First-principles data

Q: What does DFT (PBEsol) give for a (10-10) slab of hexagonal diamond Si (slab thickness 16.6 Å, H-passivated)?
A: The surface formation energy with respect to the bulk and H2 molecules is 0.201 J m-2.

Task: estimate the DFT-LDA result for a (110) slab of beta-SiC (slab thickness 9.3 Å, H-passivated) (remark: doubtful: it includes the strain energy of another functional's geometry).
Answer: surface formation energy with respect to the bulk and H2 molecules -0.228 J m-2

Task: estimate the DFT (PBE) result for a (100) slab of SiGe (Pmma, #51) (slab thickness 5.9 Å, H-passivated) (remark: doubtful: it includes the strain energy of another functional's geometry).
Answer: surface formation energy with respect to the bulk and H2 molecules 0.190 J m-2

Q: What does r2SCAN+D3(BJ) give for a (10-10) slab of 4H-Ge (slab thickness 10.4 Å, H-passivated) (remark: doubtful: it includes the strain energy of another functional's geometry)?
A: The surface formation energy with respect to the bulk and H2 molecules is 0.414 J m-2.

Q: What does DFT (PBE) give for a (001) slab of alpha-Sn (slab thickness 11.4 Å, H-passivated)?
A: The surface formation energy with respect to the bulk and H2 molecules is 0.665 J m-2.

Q: What does r2SCAN+D4 give for a (101) slab of bct C (I4/mmm, #139) (slab thickness 6.5 Å, H-passivated) (remark: doubtful: it includes the strain energy of another functional's geometry)?
A: The surface formation energy with respect to the bulk and H2 molecules is -0.475 J m-2.

Q: What does PET-MAD-S 1.6 (machine-learned potential) give for a (100) slab of Si5C (I-4m2, #119) (slab thickness 3.6 Å, H-passivated)?
A: The surface formation energy with respect to the bulk and H2 molecules is -0.074 J m-2.

Q: What does DFT (PBE) give for a (010) slab of SnSi2Ge3 (Imm2, #44) (slab thickness 18.2 Å, H-passivated)?
A: The surface formation energy with respect to the bulk and H2 molecules is 0.216 J m-2.